DFT results

Crystal, System, Functional, Remark, Peak energy of the proposed pathway relative to the adsorbed products at infinite separation [eV]
reaction Si2H6* → 2 SiH3* on Ni/Si-terminated NiSi(111) precovered with 1.9 Me-amd per nm², "1.54 nm² cell, Me-amd: N,N'-dimethylacetamidinate", rev-vdW-DF2, "this method missed its lab check on clean surfaces' barriers; the layer rearranges into a higher form than its reference, and a lower one may exist; the search may have missed a lower arrangement of the layer; the barrier may be far too high, as the top wasn't joined to the reactant; getting through the layer probably has a higher barrier; no saddle, as the path falls straight to the products", 1.45
the reaction Si3H8* → SiH3SiH2SiH2* + H* on Si-terminated NbSi2(10-12) precovered with 9.1 Cl per nm², 1.53 nm² cell, optB88-vdW//rev-vdW-DF2, "the same calculation in rev-vdW-DF2 missed its lab check on clean surfaces' barriers; the surface itself rearranges; the layer rearranges into a lower form than its reference; the layer rearranges into a higher form than its reference, and a lower one may exist; the layer has a lower arrangement that the search missed; the search may have missed a lower arrangement of the layer; may include a further rebuilding of the surface; the barrier may be far too high, as the top wasn't joined to the reactant; getting through the layer probably has a higher barrier; no saddle, as the path falls straight to the products; further bonds break past the saddle", 1.64